Calculated properties

Br6 In1 Na1 Rb2 [No. 225] / HSE06 hybrid DFT / calculated minimum direct band gap: 3.13 eV
barium chloroiodide [No. 129] / r²SCAN+rVV10 / calculated minimum direct band gap: 3.98 eV